crystal; symmetry; experimental value; method; result
Sc₂Th₃N₆; R3̄c; -; r²SCAN; "calculated density 9.11 g/cc; atomisation energy per atom 6.85 eV per atom"
Mo₃Si₅; P4/mmm; -; r²SCAN; "calculated density 6.58 g/cc; decomposition energy (negative if stable) 130 meV/atom; atomisation energy per atom 5.36 eV per atom; total DOS at the Fermi energy 0.42 per eV per atom"
Ti4VN5; P63/mmc; -; r²SCAN; "calculated density 5.56 g/cc; decomposition energy (negative if stable) 54 meV/atom; atomisation energy per atom 6.51 eV per atom; total DOS at the Fermi energy 0.36 per eV per atom"
Li17Mg18Ni4; I4/mmm; -; r²SCAN; "calculated density 1.80 g/cc; decomposition energy (negative if stable) 48 meV/atom; atomisation energy per atom 1.98 eV per atom; total DOS at the Fermi energy 0.36 per eV per atom"
K₂HgSnS₄; I4̄2m; -; r2SCAN+rVV10; "calculated density 4.35 g/cc; decomposition energy (negative if stable) -15 meV/atom; atomisation energy per atom 3.20 eV per atom"
Na₂BaCu₂Mo₃O₁₂; I4₁/acd; -; r²SCAN; "calculated density 4.65 g/cc; decomposition energy (negative if stable) 85 meV/atom; atomisation energy per atom 5.17 eV per atom"
Al₂SnS₄; Pnna; -; r2SCAN+rVV10; "calculated density 3.06 g/cc; decomposition energy (negative if stable) 34 meV/atom; atomisation energy per atom 4.34 eV per atom"
Ba₃Sr₂Sn₄O₁₃; Cmcm; -; r2SCAN+rVV10; "calculated density 6.74 g/cc; decomposition energy (negative if stable) 1 meV/atom; atomisation energy per atom 5.40 eV per atom"
Li₈Cd₄Sn₄S₁₅; Pm; -; r²SCAN; "calculated density 3.38 g/cc; atomisation energy per atom 3.38 eV per atom"
MgHfO₃; R3̄; -; r²SCAN; "calculated density 7.27 g/cc; decomposition energy (negative if stable) 56 meV/atom; atomisation energy per atom 6.73 eV per atom"
V12O19; P2; -; r²SCAN; "calculated density 4.52 g/cc; decomposition energy (negative if stable) 101 meV/atom; atomisation energy per atom 6.11 eV per atom; total DOS at the Fermi energy 0.35 per eV per atom"
Li₂MgHfO₄; P2/c; -; r²SCAN; "calculated density 5.89 g/cc; decomposition energy (negative if stable) 5 meV/atom; atomisation energy per atom 5.82 eV per atom"
Sc2Te2Se; R-3m; -; r2SCAN+rVV10; "calculated density 5.13 g/cc; decomposition energy (negative if stable) 72 meV/atom; atomisation energy per atom 4.78 eV per atom"
HfAl₂P₂Se₂; P3̄m1; -; r²SCAN; "calculated density 4.55 g/cc; decomposition energy (negative if stable) 123 meV/atom; atomisation energy per atom 4.59 eV per atom; total DOS at the Fermi energy 0.12 per eV per atom"
Ta₁₂TlGe₃C₆Se₆; P6̄2m; -; r²SCAN; "calculated density 10.57 g/cc; decomposition energy (negative if stable) -1 meV/atom; atomisation energy per atom 6.79 eV per atom; total DOS at the Fermi energy 0.26 per eV per atom"
Be₃Ge₂SiAs₆; Fdd2; -; r²SCAN; "calculated density 4.61 g/cc; decomposition energy (negative if stable) 1 meV/atom; atomisation energy per atom 3.68 eV per atom"
Ac₃IrC₄; C2/m; -; r2SCAN+rVV10; "calculated density 9.73 g/cc; decomposition energy (negative if stable) 49 meV/atom; atomisation energy per atom 6.56 eV per atom; total DOS at the Fermi energy 0.23 per eV per atom"
Sc4TaC4; C2/m; -; r²SCAN; "calculated density 5.51 g/cc; decomposition energy (negative if stable) 34 meV/atom; atomisation energy per atom 6.74 eV per atom; total DOS at the Fermi energy 0.22 per eV per atom"
LaSc2S4; Cmcm; -; r²SCAN; "calculated density 3.98 g/cc; decomposition energy (negative if stable) 3 meV/atom; atomisation energy per atom 5.71 eV per atom; total DOS at the Fermi energy 0.33 per eV per atom"
Zr₂Re₇N₁₄; C222₁; -; r²SCAN; "calculated density 10.52 g/cc; decomposition energy (negative if stable) -8 meV/atom; atomisation energy per atom 6.20 eV per atom; total DOS at the Fermi energy 0.09 per eV per atom"
CsTa₉Te₁₆; P3̄m1; -; r2SCAN+rVV10; "calculated density 7.97 g/cc; decomposition energy (negative if stable) 45 meV/atom; atomisation energy per atom 4.90 eV per atom; total DOS at the Fermi energy 0.26 per eV per atom"
NaSrBiO3; P21/c; -; r2SCAN+rVV10; "calculated density 6.27 g/cc; decomposition energy (negative if stable) -29 meV/atom; atomisation energy per atom 4.44 eV per atom"
V₃Pt₄; Amm2; -; r²SCAN; "calculated density 15.30 g/cc; decomposition energy (negative if stable) 117 meV/atom; atomisation energy per atom 5.78 eV per atom; total DOS at the Fermi energy 0.65 per eV per atom"
monoclinic GaTe; C2/m; density = 5.44 g/cm³ (monoclinic); r2SCAN+D4; "calculated density 5.33 g/cc; decomposition energy (negative if stable) -89 meV/atom"